Simulation summary

GW (G0W0 from HSE06) predicts that BClBrI (space group P2$_{1}$/m) ((010) biaxial strain, ε$_{∥}$ = +1%, ε$_{⊥}$ = 0) has a calculated E$_{g}$ (direct) of 6.821 eV.

TASK gives GaY$_{3}$N$_{4}$ (space group Imm2) a calculated E$_{g}$ (direct) of 1.441 eV.